Simulation summary

When Sc3TiZn4 [P4/mmm, tetragonal] is calculated with r2SCAN, the states at the Fermi level is 0.60 per eV per atom. When NaPtTeO6 [P-31c, trigonal] is calculated with r2SCAN, the states at the Fermi level is 0.46 per eV per atom. When Ta2Ni3Zn [P6_3/mmc, hexagonal] is calculated with r2SCAN, the states at the Fermi level is 0.77 per eV per atom. When LaNi2P2 [I4/mmm, tetragonal] is calculated with r2SCAN, the states at the Fermi level is 0.61 per eV per atom. When HfZr2TaN [P4/mmm, tetragonal] is calculated with r2SCAN, the states at the Fermi level is 0.56 per eV per atom. When Mg4IrIn3 [P4/mmm, tetragonal] is calculated with r2SCAN, the states at the Fermi level is 0.35 per eV per atom. We ran r2SCAN on Y4PdGa12 [Im-3m, cubic] and found that its states at the Fermi level is 0.19 per eV per atom. When PtSn6Sb [C2/m, monoclinic] is calculated with r2SCAN, the states at the Fermi level is 0.39 per eV per atom. We ran r2SCAN on CaMnCuAs2 [I-4m2, tetragonal] and found that its states at the Fermi level is 0.21 per eV per atom. We ran r2SCAN on Y2HfNbN4 [P2/m, monoclinic] and found that its states at the Fermi level is 0.32 per eV per atom. We ran r2SCAN on LaAg2GaSn [P4/nmm, tetragonal] and found that its states at the Fermi level is 0.37 per eV per atom. We ran r2SCAN on SmPd2Ge [Pnma, orthorhombic] and found that its states at the Fermi level is 0.38 per eV per atom. We ran r2SCAN on Sr2PdCuAs4 [Amm2, orthorhombic] and found that its states at the Fermi level is 0.41 per eV per atom. We ran r2SCAN on Ba2RhIrSn4 [Amm2, orthorhombic] and found that its states at the Fermi level is 0.43 per eV per atom. We ran r²SCAN+rVV10 on Ba4BiAs2 [I-42d, tetragonal] and found that its states at the Fermi level is 1.09 per eV per atom. We ran r2SCAN on SrPdGe2 [R-3m, rhombohedral] and found that its states at the Fermi level is 0.27 per eV per atom. We ran r2SCAN on La2RuAl3 [P63/mmc] and found that its states at the Fermi level is 0.29 per eV per atom. When Sc3HfIr2 [Pmc2_1, orthorhombic] is calculated with r2SCAN, the states at the Fermi level is 0.94 per eV per atom. When Pt2ZnGa3 [Pmc2_1, orthorhombic] is calculated with r2SCAN, the states at the Fermi level is 0.19 per eV per atom. When VRhGa2 [Fm-3m] is calculated with r2SCAN, the states at the Fermi level is 0.36 per eV per atom. When Ba6Pt3Au [P2_1/m, monoclinic] is calculated with r2SCAN, the states at the Fermi level is 0.61 per eV per atom. We ran r2SCAN on CaCu5 [P6/mmm] and found that its states at the Fermi level is 0.38 per eV per atom. We ran r2SCAN on Sc3Ni20B6 [Fm-3m, cubic] and found that its states at the Fermi level is 0.56 per eV per atom. When B2 cobalt monosilicide is calculated with r2SCAN, the states at the Fermi level is 0.29 per eV per atom.